First-principles data

When Cd3PbS4 (#8) is calculated with PET-MAD-S 1.6 (machine-learned potential), the arithmetic mean of the Voigt and Reuss shear moduli is 12.63 GPa, the VRH Young's modulus is 33.79 GPa, the VRH Poisson's ratio is 0.338, the polycrystalline P-wave velocity is 3.089 km/s, the transverse sound velocity vt of the polycrystalline aggregate is 1.530 km/s and the Debye temperature ΘD from the average sound velocity is 172.8 K.
When TaGaO4(100) surface (#12) (6.0 Å film) is calculated with HSE03, the electron affinity χ is 2.59 eV.
We ran mBEEF on NiCo3(100) surface (#59) (4.0 Å film) (remark: doubtful: it includes the strain energy of another functional's geometry) and found that its surface energy σ is 2.07 J/m2.
When Au3Ag2In (P-6m2) is calculated with DFT (r2SCAN), the enthalpy of formation is 0.01 eV/atom.
When Fe_Pt (next to 8 Co, 2 Nb and 2 Ti) in Pt3Co6NbTi2 (#6) (1 in 6) is calculated with r²SCAN+rVV10 (remark: doubtful: it includes the strain energy of another functional's geometry), the substitutional energy is -0.01 eV.
We ran DFT (r2SCAN) on NbZrNO3(100) surface (#4) (14.9 Å film) and found that its computed minimum vertical band gap is 2.933 eV.
We ran r²SCAN+D3(BJ) on a 2D sheet of Sn3S3Se2Te (#8) (2 layers) (remark: doubtful: the smearing may have much effect on the result) and found that its electron affinity χ is 5.76 eV.
We ran SevenNet-l3i5 (machine-learned potential) on ZnCaGe (#189) (remark: without LO-TO splitting) and found that its ω_max(Γ) is 199 1/cm.
We ran EAM (force field) on PtFeTa4 (#124) and found that its lowest q = 0 optical phonon frequency ν_opt (minus sign if imaginary) is 49.62 1/cm.
When YScGa (P4/nmm) is calculated with DFT (PBEsol), the computed band gap Eg is 0.00 eV.
When Pb_Li (next to 6 Cl) in ordered LiCl0.75Br0.25 (#221) (1 in 32) is calculated with mTASK, the R(589 nm) is 5.548 %, the optical constant n at 589 nm is 1.616, the k at 589 nm is 0.000, the optical constant n at 193 nm is 1.772 and the k at 193 nm is 0.046.
We ran PET-OMAD-S (machine-learned potential) on AuCaAs (#186) and found that its C44 is 25.45 GPa, its VRH Poisson's ratio is 0.284, its polycrystalline P-wave velocity is 3.645 km/s, its transverse sound velocity vt of the polycrystalline aggregate is 2.003 km/s and its Debye temperature ΘD from the average sound velocity is 238.1 K.
When TlCrOsO6 (P312) is calculated with hybrid DFT (HSE06) (remark: doubtful: it includes the strain energy of another functional's geometry), the enthalpy of formation is -1.07 eV/atom.
We ran PBEsol+DMFT on a (100) thin film of Pt2FeTi (about 8 Å thick ({110} on the underlying tetragonal axes), with Mn for the outermost Fe) and found that its largest local d moment surviving at long times in the paramagnet is 4.004 Bohr magnetons and its largest instantaneous d-shell moment m_inst is 4.079 Bohr magnetons.
When Sc4Sr2S5O3 (#38) is calculated with DFT (r2SCAN), the hole effective mass mh* harmonically averaged over directions is 0.851 m_0.
We ran PET-OMAD-S (machine-learned potential) on Mo3TaSeS5Te2 (#8) (remark: doubtful: it includes the strain energy of another functional's geometry) and found that its enthalpy of formation is -0.80 eV/atom.
When Sn2Ge3S2Se3(010) surface (#8) (7.9 Å film) is calculated with hybrid DFT (HSE06), the ionization energy is 4.98 eV.
When ScRbS2(11-20) surface (#166) (5.7 Å film) is calculated with r²SCAN+D3(BJ)-ATM, the electron affinity χ is 2.53 eV.
We ran DFT (PBEsol) on P substituting for As in Hf4IrAs (P4/mcc) (1 in 4) and found that its substitutional energy is -0.54 eV.
When AlCuCoIr (#216) is calculated with DFT (r2SCAN), the volume per atom is 12.6 A^3/atom.
When a neutral Nb vacancy in Nb2VSi2 (P4/mbm) (30-atom cell, from the pure elements) is calculated with optB88-vdW (remark: doubtful: it includes the strain energy of another functional's geometry), the formation enthalpy is 2.24 eV.
When Sn2Pt(001) surface (#14) (12.0 Å film) is calculated with hybrid DFT (HSE06), the mean density of states in a window of roughly ±0.2 eV centred on EF is 0.318 states/eV per atom.
When TiMnF6(001) surface (#225) (15.8 Å film) is calculated with WC, the net magnetization is 0.62 μ_B/atom.
We ran DFT (r2SCAN) on Al2Y6N(111) surface (#225) (21.9 Å film) and found that its surface energy σ is 1.10 J/m2.